First-principles data

## [VO3Cl]²⁻ dissolved in water, tetrahedral, S = 0
B3LYP-D4/C-PCM with no outer waters results
length of the V–Cl bond: 2.311 Å
V–oxo bond length: 1.667 Å